First-principles data

Task: estimate the ωB97M-V//ωB97X-D3(BJ) result for the gas-phase dissociative electron attachment e⁻ + Ru(allyl)Br → Ru(allyl) + Br⁻ (remark: not checked against measurements).
Answer: thermodynamic threshold energy at 0 K 0.26 eV

Task: estimate the B2GP-PLYP-D3(BJ)//ωB97X-D3(BJ) result for the gas-phase dissociative ionization e⁻ + SiPhCl3 → SiPhCl2⁺ + Cl + 2 e⁻ (remark: not checked against measurements).
Answer: thermodynamic threshold energy at 0 K 11.41 eV